Compound	Case	Functional	Remark	Result
pristine Re(0001)	ordered monolayer of the thiol C12H26S (R-SH → RS* + ½ H2, R = dodecyl), 5.08 molecules per square nanometre, with 1 in the computational cell	rev-vdW-DF2	-	number of gauche dihedrals in the tail chains 0 per cell; mean molecule–substrate bond count 3 per molecule; average S(molecule)–Re(surface) bond distance 2.57 Å
pristine Pd(111)	ordered monolayer of the carboxylic acid C5H10O2 (R-COOH → RCOO* + ½ H2, R = butyl), 3.81 molecules per square nanometre, with 1 in the computational cell	rev-vdW-DF2	r2SCAN+rVV10's magnetism here may be an artefact	number of gauche dihedrals in the tail chains 0 per cell; mean molecule–substrate bond count 2 per molecule; average O(molecule)–Pd(surface) bond distance 2.10 Å
pristine Cu(110)	ordered monolayer of the amine C10H6F17N (R-NH2 → RNH2*, R = 1H,1H,2H,2H-perfluorodecyl), 3.72 molecules per square nanometre, with 2 in the computational cell	rev-vdW-DF2	-	number of gauche dihedrals in the tail chains 1 per cell; mean molecule–substrate bond count 1 per molecule; average N(molecule)–Cu(surface) bond distance 2.10 Å
pristine Co(0001)	ordered monolayer of the carboxylic acid C19H38O2 (R-COOH → RCOO* + ½ H2, R = octadecyl), 5.44 molecules per square nanometre, with 2 in the computational cell	rev-vdW-DF2	-	number of gauche dihedrals in the tail chains 0 per cell; mean molecule–substrate bond count 2 per molecule; average O(molecule)–Co(surface) bond distance 1.98 Å
pristine Pt(111)	ordered monolayer of the amine C18H39N (R-NH2 → RNH2*, R = octadecyl), 3.75 molecules per square nanometre, with 1 in the computational cell	rev-vdW-DF2	-	number of gauche dihedrals in the tail chains 0 per cell; mean molecule–substrate bond count 1 per molecule; N(molecule)–Pt(surface) bond length 2.15 Å
bare anatase TiO2(101)	ordered monolayer of the carboxylic acid C13H23F3O2 (R-COOH → RCOO* + H*, R = 12,12,12-trifluorododecyl, H* on a surface anion), 3.45 molecules per nm², 2 per cell	rev-vdW-DF2	-	number of gauche dihedrals in the tail chains 0 per cell; mean molecule–substrate bond count 1.5 per molecule; average O(molecule)–Ti(surface) bond distance 2.05 Å
clean wurtzite ZnO(10-10) slab	ordered monolayer of the sulfonic acid C10H5F17O3S (R-SO3H → RSO3* + H*, R = 1H,1H,2H,2H-perfluorodecyl, H* on a surface anion), 2.39 molecules per square nanometre, with 2 in the computational cell	rev-vdW-DF2	-	number of gauche dihedrals in the tail chains 0 per cell; mean molecule–substrate bond count 2 per molecule; average O(molecule)–Zn(surface) bond distance 2.03 Å
clean RuAl(110) surface	ordered monolayer of the alcohol C18H38O (R-OH → RO* + ½ H2, R = octadecyl), 3.19 molecules per square nanometre, with 2 in the computational cell	rev-vdW-DF2	r2SCAN+rVV10's magnetism here may be an artefact	number of gauche dihedrals in the tail chains 0 per cell; mean molecule–substrate bond count 3 per molecule; average O(molecule)–Al(surface) bond distance 1.98 Å; average O(molecule)–Ru(surface) bond distance 2.46 Å